Relaxed structures from a DFT study of the reaction CoCp(CO)2 → Co(C5H5)(CO)* + CO* (dissociative adsorption) on bare Al(111)

They can include metastable forms and reference structures, such as a clean host or a free molecule. Learned potentials proposed many of the starting structures, and made any amorphous part.

A slab (Al64C7CoH5O2), relaxed in r2SCAN+rVV10 with the first 32 atoms held:
79
Lattice="11.281 0 0 -5.6405 9.7696 0 0 0 27.5" pbc="T T F"
Al 0 1.628 6
Al 2.82 1.628 6
Al 5.641 1.628 6
Al 8.461 1.628 6
Al -1.41 4.071 6
Al 1.41 4.071 6
Al 4.23 4.071 6
Al 7.051 4.071 6
Al -2.82 6.513 6
Al 0 6.513 6
Al 2.82 6.513 6
Al 5.641 6.513 6
Al -4.23 8.956 6
Al -1.41 8.956 6
Al 1.41 8.956 6
Al 4.23 8.956 6
Al 1.41 0.814 8.303
Al 4.23 0.814 8.303
Al 7.051 0.814 8.303
Al 9.871 0.814 8.303
Al 0 3.257 8.303
Al 2.82 3.257 8.303
Al 5.64 3.257 8.303
Al 8.461 3.257 8.303
Al -1.41 5.699 8.303
Al 1.41 5.699 8.303
Al 4.23 5.699 8.303
Al 7.051 5.699 8.303
Al -2.82 8.141 8.303
Al 0 8.141 8.303
Al 2.82 8.141 8.303
Al 5.641 8.141 8.303
Al 1.394 2.441 10.539
Al 4.24 2.442 10.538
Al 2.821 4.882 10.548
Al 5.645 4.875 10.542
Al 4.222 7.338 10.542
Al 8.462 0.007 10.58
Al 7.059 2.438 10.586
Al 9.867 2.439 10.583
Al -2.823 4.895 10.579
Al 0 4.913 10.579
Al -4.211 7.338 10.632
Al 1.385 7.317 10.58
Al -2.82 9.743 10.633
Al -5.63 9.764 10.58
Al -0.007 9.764 10.577
Al -1.384 7.309 10.693
Al 2.817 1.693 12.773
Al 1.42 4.069 12.816
Al 4.228 4.07 12.845
Al 2.819 6.5 12.817
Al 5.581 6.481 12.783
Al 0.005 1.627 12.882
Al 8.461 1.629 12.897
Al 5.638 1.653 12.877
Al -1.413 4.066 12.851
Al 7.032 4.067 12.885
Al 4.231 8.95 12.878
Al 1.414 8.968 12.861
Al -2.851 6.48 13.017
Al -4.247 8.962 13.029
Al -1.383 9.003 13.011
Al 0.019 6.51 13.215
Co -2.821 8.158 14.82
C -0.009 6.451 15.311
C 2.922 0.007 15.446
H 0.425 5.461 15.469
C -4.237 7.421 15.517
H 1.782 7.773 15.695
C -1.382 6.618 15.823
O 2.946 1.059 15.926
H -2.056 5.782 15.946
C 0.725 7.597 15.851
O 6.104 6.976 16.019
C -1.43 7.801 16.583
C -0.118 8.407 16.551
H 0.136 9.35 17.015
H -2.171 8.022 17.338

A slab (Al64C7CoH5O2), relaxed in r2SCAN+rVV10 with the first 32 atoms held:
79
Lattice="11.281 0 0 -5.6405 9.7696 0 0 0 27.5" pbc="T T F"
Al 0 1.628 6
Al 2.82 1.628 6
Al 5.641 1.628 6
Al 8.461 1.628 6
Al -1.41 4.071 6
Al 1.41 4.071 6
Al 4.23 4.071 6
Al 7.051 4.071 6
Al -2.82 6.513 6
Al 0 6.513 6
Al 2.82 6.513 6
Al 5.641 6.513 6
Al -4.23 8.956 6
Al -1.41 8.956 6
Al 1.41 8.956 6
Al 4.23 8.956 6
Al 1.41 0.814 8.303
Al 4.23 0.814 8.303
Al 7.051 0.814 8.303
Al 9.871 0.814 8.303
Al 0 3.257 8.303
Al 2.82 3.257 8.303
Al 5.64 3.257 8.303
Al 8.461 3.257 8.303
Al -1.41 5.699 8.303
Al 1.41 5.699 8.303
Al 4.23 5.699 8.303
Al 7.051 5.699 8.303
Al -2.82 8.141 8.303
Al 0 8.141 8.303
Al 2.82 8.141 8.303
Al 5.641 8.141 8.303
Al 5.645 0.006 10.527
Al -0.007 4.886 10.545
Al 2.836 4.889 10.545
Al -1.416 7.315 10.541
Al 1.411 7.319 10.542
Al 2.801 0.006 10.619
Al 1.415 2.427 10.62
Al 4.225 2.441 10.576
Al 7.063 2.443 10.579
Al 9.872 2.432 10.589
Al 5.644 4.882 10.587
Al 8.45 4.881 10.582
Al -4.233 7.333 10.578
Al 4.231 7.347 10.576
Al 2.843 9.768 10.583
Al 5.622 9.755 10.672
Al 1.412 4.125 12.793
Al 0.002 6.512 12.85
Al 2.812 6.515 12.839
Al -1.359 8.925 12.781
Al 1.398 8.936 12.778
Al 5.644 1.616 12.854
Al -1.401 4.091 12.863
Al 4.229 4.076 12.875
Al 7.059 4.071 12.896
Al -2.803 6.507 12.874
Al 5.64 6.51 12.876
Al 2.86 1.636 13.004
Al 8.447 1.628 12.951
Al -0.017 1.652 13.006
Al -4.21 8.914 12.996
Al 4.193 8.933 13.132
Co 1.483 0.831 14.773
C 4.163 9.128 15.44
C 1.81 2.366 15.526
H 1.94 8.987 15.539
C -3.081 9.448 15.525
C 2.829 9.605 15.534
H 4.457 8.101 15.626
C 10.666 0.495 15.674
C 8.501 1.233 15.691
C 9.85 1.626 15.824
H 7.639 1.872 15.826
H -1.082 2.631 16.017
O -2.309 8.766 16.047
O 2.054 3.356 16.068
H 0.377 0.378 16.162

A slab (Al64C7CoH5O2), relaxed in r2SCAN+rVV10 with the first 32 atoms held:
79
Lattice="11.281 0 0 -5.6405 9.7696 0 0 0 27.5" pbc="T T F"
Al 0 1.628 6
Al 2.82 1.628 6
Al 5.641 1.628 6
Al 8.461 1.628 6
Al -1.41 4.071 6
Al 1.41 4.071 6
Al 4.23 4.071 6
Al 7.051 4.071 6
Al -2.82 6.513 6
Al 0 6.513 6
Al 2.82 6.513 6
Al 5.641 6.513 6
Al -4.23 8.956 6
Al -1.41 8.956 6
Al 1.41 8.956 6
Al 4.23 8.956 6
Al 1.41 0.814 8.303
Al 4.23 0.814 8.303
Al 7.051 0.814 8.303
Al 9.871 0.814 8.303
Al 0 3.257 8.303
Al 2.82 3.257 8.303
Al 5.64 3.257 8.303
Al 8.461 3.257 8.303
Al -1.41 5.699 8.303
Al 1.41 5.699 8.303
Al 4.23 5.699 8.303
Al 7.051 5.699 8.303
Al -2.82 8.141 8.303
Al 0 8.141 8.303
Al 2.82 8.141 8.303
Al 5.641 8.141 8.303
Al 5.651 4.884 10.54
Al 5.637 -0.001 10.588
Al 8.461 -0.001 10.58
Al -1.409 2.438 10.57
Al 1.409 2.438 10.588
Al 4.221 2.428 10.573
Al 7.045 2.443 10.584
Al 0.009 4.868 10.582
Al 2.811 4.871 10.578
Al 8.447 4.891 10.551
Al -1.408 7.322 10.583
Al 1.41 7.321 10.594
Al 4.232 7.331 10.562
Al -4.226 7.358 10.578
Al -5.614 9.755 10.62
Al -2.852 9.755 10.636
Al -1.491 4.105 12.789
Al 4.298 4.105 12.782
Al -2.817 6.511 12.844
Al 5.645 6.504 12.789
Al -0.084 1.587 12.911
Al 2.892 1.585 12.922
Al 5.656 1.621 12.89
Al 8.437 1.625 12.886
Al 7.044 4.06 12.868
Al 0.006 6.486 12.904
Al 2.822 6.49 12.884
Al -1.393 8.925 12.895
Al 1.415 8.943 12.901
Al 4.219 8.927 12.902
Al 1.418 4.074 12.977
Al -4.205 8.891 13.313
Co 1.399 2.372 14.67
C 2.884 2.835 15.462
C 0.14 3.26 15.478
H 5.89 6.776 15.537
C -4.292 8.725 15.538
C 5.855 7.856 15.611
H -3.276 8.394 15.721
C 0.866 0.268 15.914
C 4.716 8.624 15.885
O 3.821 3.226 16.013
O -0.651 3.878 16.048
H 3.709 8.245 15.988
C 10.764 0.188 16.097
H 1.517 1.055 16.295
H 10.113 1.009 16.363

A slab (Al64C7CoH5O2), relaxed in r2SCAN+rVV10 with the first 32 atoms held:
79
Lattice="11.281 0 0 -5.6405 9.7696 0 0 0 27.5" pbc="T T F"
Al 0 1.628 6
Al 2.82 1.628 6
Al 5.64 1.628 6
Al 8.461 1.628 6
Al -1.41 4.071 6
Al 1.41 4.071 6
Al 4.23 4.071 6
Al 7.051 4.071 6
Al -2.82 6.513 6
Al 0 6.513 6
Al 2.82 6.513 6
Al 5.64 6.513 6
Al -4.23 8.956 6
Al -1.41 8.956 6
Al 1.41 8.956 6
Al 4.23 8.956 6
Al 1.41 0.814 8.303
Al 4.23 0.814 8.303
Al 7.051 0.814 8.303
Al 9.871 0.814 8.303
Al 0 3.257 8.303
Al 2.82 3.257 8.303
Al 5.64 3.257 8.303
Al 8.461 3.257 8.303
Al -1.41 5.699 8.303
Al 1.41 5.699 8.303
Al 4.23 5.699 8.303
Al 7.051 5.699 8.303
Al -2.82 8.141 8.303
Al 0 8.141 8.303
Al 2.82 8.141 8.303
Al 5.64 8.141 8.303
Al 2.818 0.002 10.58
Al 5.646 -0.001 10.579
Al 8.461 0 10.59
Al 1.412 2.441 10.581
Al 4.229 2.44 10.58
Al 7.053 2.444 10.59
Al 9.867 2.444 10.582
Al -2.821 4.885 10.591
Al -0.002 4.888 10.588
Al 2.819 4.889 10.58
Al 5.644 4.887 10.582
Al -1.41 7.322 10.584
Al 1.41 7.327 10.591
Al 4.23 7.328 10.589
Al 7.05 7.325 10.589
Al 5.637 9.766 10.582
Al -0.004 1.628 12.881
Al 2.823 1.624 12.928
Al 5.642 1.63 12.893
Al 8.461 1.629 12.909
Al -1.41 4.071 12.905
Al 1.41 4.071 12.89
Al 4.232 4.075 12.878
Al 7.051 4.071 12.907
Al -2.82 6.512 12.906
Al 0 6.514 12.912
Al 2.82 6.515 12.906
Al 5.641 6.515 12.907
Al -4.233 8.956 12.894
Al -1.407 8.953 12.866
Al 1.412 8.955 12.905
Al 4.229 8.956 12.909
H -2.624 8.41 15.842
H -0.287 9.739 15.847
O 0.293 1.905 16.228
O 3.944 3.975 16.224
C 1.399 1.67 16.443
C 3.579 2.904 16.438
C -2.243 9.035 16.635
C -1.022 9.73 16.638
Co 3.035 1.325 16.837
C 4.7 0.696 17.872
C -2.922 9.338 17.867
H -3.897 8.971 18.146
H 5.513 1.347 18.155
C 3.544 0.419 18.649
H 3.315 0.816 19.624

A slab (Al64C7CoH5O2), relaxed in r2SCAN+rVV10 with the first 32 atoms held:
79
Lattice="11.281 0 0 -5.6405 9.7696 0 0 0 27.5" pbc="T T F"
Al 0 1.628 6
Al 2.82 1.628 6
Al 5.641 1.628 6
Al 8.461 1.628 6
Al -1.41 4.071 6
Al 1.41 4.071 6
Al 4.23 4.071 6
Al 7.051 4.071 6
Al -2.82 6.513 6
Al 0 6.513 6
Al 2.82 6.513 6
Al 5.641 6.513 6
Al -4.23 8.956 6
Al -1.41 8.956 6
Al 1.41 8.956 6
Al 4.23 8.956 6
Al 1.41 0.814 8.303
Al 4.23 0.814 8.303
Al 7.051 0.814 8.303
Al 9.871 0.814 8.303
Al 0 3.257 8.303
Al 2.82 3.257 8.303
Al 5.64 3.257 8.303
Al 8.461 3.257 8.303
Al -1.41 5.699 8.303
Al 1.41 5.699 8.303
Al 4.23 5.699 8.303
Al 7.051 5.699 8.303
Al -2.82 8.141 8.303
Al 0 8.141 8.303
Al 2.82 8.141 8.303
Al 5.641 8.141 8.303
Al -0.011 4.883 10.549
Al 2.826 4.884 10.54
Al 0.008 0.021 10.641
Al 2.804 0.02 10.637
Al 5.643 0.019 10.572
Al 8.455 0.009 10.578
Al -1.39 2.432 10.591
Al 4.226 2.425 10.585
Al 7.043 2.439 10.58
Al 5.647 4.879 10.578
Al 8.46 4.88 10.576
Al -4.232 7.347 10.566
Al -1.411 7.323 10.563
Al 1.409 7.326 10.571
Al 4.23 7.329 10.566
Al 1.404 2.4 10.662
Al 1.404 4.126 12.761
Al -2.815 6.516 12.848
Al -1.39 8.939 12.841
Al 8.463 1.628 12.895
Al -1.406 4.072 12.883
Al 4.22 4.075 12.861
Al 7.055 4.077 12.881
Al -0.003 6.515 12.873
Al 2.817 6.516 12.869
Al 5.63 6.516 12.852
Al 1.408 8.95 12.88
Al 4.204 8.938 12.858
Al 5.649 1.631 12.96
Al -4.237 8.994 12.969
Al -0.041 1.623 13.132
Al 2.831 1.626 13.086
C 5.453 1.654 14.947
Co 1.42 0.891 15.058
C 1.449 2.583 15.207
H -4.268 7.694 15.236
O 1.468 3.677 15.61
C -4.244 8.65 15.738
H -2.049 9.004 16.017
O 5.299 1.643 16.085
H 4.863 9.084 16.07
C -5.386 9.346 16.248
C -3.066 9.305 16.218
C 2.162 0.629 17.006
C 0.727 0.653 17.025
H 2.813 1.343 17.486
H 0.118 1.392 17.525

A slab (Al64C7CoH5O2), relaxed in r2SCAN+rVV10 with the first 32 atoms held:
79
Lattice="11.281 0 0 -5.6405 9.7696 0 0 0 27.5" pbc="T T F"
Al 0 1.628 6
Al 2.82 1.628 6
Al 5.641 1.628 6
Al 8.461 1.628 6
Al -1.41 4.071 6
Al 1.41 4.071 6
Al 4.23 4.071 6
Al 7.051 4.071 6
Al -2.82 6.513 6
Al 0 6.513 6
Al 2.82 6.513 6
Al 5.641 6.513 6
Al -4.23 8.956 6
Al -1.41 8.956 6
Al 1.41 8.956 6
Al 4.23 8.956 6
Al 1.41 0.814 8.303
Al 4.23 0.814 8.303
Al 7.051 0.814 8.303
Al 9.871 0.814 8.303
Al 0 3.257 8.303
Al 2.82 3.257 8.303
Al 5.64 3.257 8.303
Al 8.461 3.257 8.303
Al -1.41 5.699 8.303
Al 1.41 5.699 8.303
Al 4.23 5.699 8.303
Al 7.051 5.699 8.303
Al -2.82 8.141 8.303
Al 0 8.141 8.303
Al 2.82 8.141 8.303
Al 5.641 8.141 8.303
Al -0.002 0.006 10.54
Al -4.223 7.318 10.549
Al 1.427 2.447 10.585
Al 4.222 2.418 10.637
Al 7.035 2.431 10.566
Al -1.408 2.451 10.578
Al -2.816 4.886 10.576
Al 0.007 4.88 10.58
Al 2.803 4.877 10.572
Al 5.644 4.886 10.563
Al 1.406 7.318 10.578
Al 4.232 7.327 10.571
Al -1.411 7.351 10.591
Al -0.022 9.766 10.642
Al 2.819 9.769 10.566
Al 2.86 0.016 10.662
Al 4.235 4.096 12.841
Al 7.045 4.074 12.848
Al -4.276 8.922 12.761
Al 0.002 1.617 12.861
Al 8.464 1.618 12.852
Al -1.417 4.071 12.881
Al -2.823 6.516 12.883
Al -0.001 6.515 12.895
Al 2.827 6.514 12.88
Al 5.641 6.509 12.873
Al 1.439 8.942 12.858
Al 4.23 8.951 12.869
Al 5.612 1.603 12.97
Al 1.403 4.077 12.96
Al 2.817 1.639 13.086
Al -1.384 8.923 13.132
C 1.48 3.89 14.946
Co 4.161 0.788 15.058
H 6.754 2.229 15.235
C -2.959 9.735 15.207
O -3.915 9.203 15.61
C 5.914 1.774 15.739
H 4.511 3.499 16.014
O 1.566 3.759 16.084
H 0.983 9.445 16.075
C 4.758 2.469 16.217
C 5.881 0.438 16.251
C 4.711 0.31 17.026
C 4.016 1.567 17.005
H 3.071 1.774 17.483
H -1.266 9.184 17.526

A slab (Al64C7CoH5O2), relaxed in r2SCAN+rVV10 with the first 32 atoms held:
79
Lattice="11.281 0 0 -5.6405 9.7696 0 0 0 27.5" pbc="T T F"
Al 0 1.628 6
Al 2.82 1.628 6
Al 5.641 1.628 6
Al 8.461 1.628 6
Al -1.41 4.071 6
Al 1.41 4.071 6
Al 4.23 4.071 6
Al 7.051 4.071 6
Al -2.82 6.513 6
Al 0 6.513 6
Al 2.82 6.513 6
Al 5.641 6.513 6
Al -4.23 8.956 6
Al -1.41 8.956 6
Al 1.41 8.956 6
Al 4.23 8.956 6
Al 1.41 0.814 8.303
Al 4.23 0.814 8.303
Al 7.051 0.814 8.303
Al 9.871 0.814 8.303
Al 0 3.257 8.303
Al 2.82 3.257 8.303
Al 5.64 3.257 8.303
Al 8.461 3.257 8.303
Al -1.41 5.699 8.303
Al 1.41 5.699 8.303
Al 4.23 5.699 8.303
Al 7.051 5.699 8.303
Al -2.82 8.141 8.303
Al 0 8.141 8.303
Al 2.82 8.141 8.303
Al 5.641 8.141 8.303
Al 0.032 0.003 10.65
Al 2.788 0.009 10.63
Al 5.646 0.008 10.553
Al 8.463 0.004 10.56
Al -1.391 2.438 10.565
Al 1.417 2.442 10.637
Al 4.21 2.442 10.582
Al 7.046 2.455 10.573
Al 0.01 4.877 10.574
Al 2.813 4.883 10.577
Al 5.64 4.892 10.589
Al 8.452 4.886 10.583
Al -4.233 7.345 10.606
Al -1.422 7.315 10.556
Al 1.41 7.329 10.573
Al 4.24 7.326 10.575
Al 8.459 1.63 12.844
Al -1.394 8.932 12.779
Al 4.207 8.944 12.842
Al 5.639 1.633 12.859
Al -1.41 4.068 12.868
Al 1.412 4.114 12.939
Al 4.229 4.08 12.889
Al 7.048 4.069 12.895
Al -2.826 6.509 12.896
Al -0.009 6.529 12.865
Al 2.82 6.534 12.874
Al 5.635 6.514 12.917
Al 1.406 8.969 12.882
Al 0.049 1.631 12.972
Al 2.814 1.632 13.018
Al -4.237 8.925 13.126
C 1.316 4.428 14.915
Co 1.436 0.793 15.045
C -0.231 1.209 15.236
H 4.306 0.172 15.295
C 3.382 0.363 15.819
O 10.054 1.425 15.808
O 1.27 4.607 16.048
H 3.469 2.574 16.14
H -3.114 8.082 16.077
C 2.953 1.639 16.29
C -3.19 9.144 16.253
C 1.445 0.038 16.992
C 1.756 1.44 17.013
H -5.06 9.35 17.447
H 1.161 2.209 17.481

A slab (Al64C7CoH5O2), relaxed in r2SCAN+rVV10 with the first 32 atoms held:
79
Lattice="11.281 0 0 -5.6405 9.7696 0 0 0 27.5" pbc="T T F"
Al 0 1.628 6
Al 2.82 1.628 6
Al 5.64 1.628 6
Al 8.461 1.628 6
Al -1.41 4.071 6
Al 1.41 4.071 6
Al 4.23 4.071 6
Al 7.051 4.071 6
Al -2.82 6.513 6
Al 0 6.513 6
Al 2.82 6.513 6
Al 5.64 6.513 6
Al -4.23 8.956 6
Al -1.41 8.956 6
Al 1.41 8.956 6
Al 4.23 8.956 6
Al 1.41 0.814 8.303
Al 4.23 0.814 8.303
Al 7.051 0.814 8.303
Al 9.871 0.814 8.303
Al 0 3.257 8.303
Al 2.82 3.257 8.303
Al 5.64 3.257 8.303
Al 8.461 3.257 8.303
Al -1.41 5.699 8.303
Al 1.41 5.699 8.303
Al 4.23 5.699 8.303
Al 7.051 5.699 8.303
Al -2.82 8.141 8.303
Al 0 8.141 8.303
Al 2.82 8.141 8.303
Al 5.64 8.141 8.303
Al -0.002 0.006 10.541
Al -4.223 7.318 10.549
Al 8.459 -0.001 10.566
Al 1.428 2.448 10.587
Al 4.222 2.418 10.637
Al 7.035 2.431 10.566
Al -1.408 2.451 10.579
Al -2.816 4.887 10.576
Al 0.007 4.88 10.58
Al 2.804 4.877 10.572
Al 5.644 4.886 10.563
Al 1.406 7.317 10.578
Al 4.232 7.327 10.572
Al -1.411 7.35 10.591
Al -0.023 9.766 10.641
Al 2.86 0.016 10.661
Al 4.235 4.095 12.842
Al 7.045 4.076 12.846
Al -4.275 8.923 12.761
Al 0.001 1.617 12.863
Al 8.461 1.618 12.854
Al -1.418 4.07 12.881
Al -2.822 6.516 12.882
Al -0.001 6.515 12.895
Al 2.827 6.514 12.881
Al 5.641 6.509 12.874
Al 1.438 8.941 12.857
Al 4.23 8.952 12.87
Al 5.612 1.601 12.97
Al 1.403 4.079 12.959
Al 2.816 1.637 13.088
Al -1.384 8.923 13.131
C 1.482 3.889 14.945
Co 4.163 0.786 15.058
H 6.725 2.28 15.232
C -2.948 9.717 15.208
O -3.899 9.177 15.613
C 5.898 1.801 15.736
H 4.462 3.495 16.035
H 1.013 9.484 16.049
O 1.568 3.759 16.083
C 5.896 0.46 16.236
C 4.731 2.468 16.227
C 4.734 0.302 17.019
C 4.014 1.544 17.013
H 3.069 1.728 17.5
H -1.221 9.166 17.514
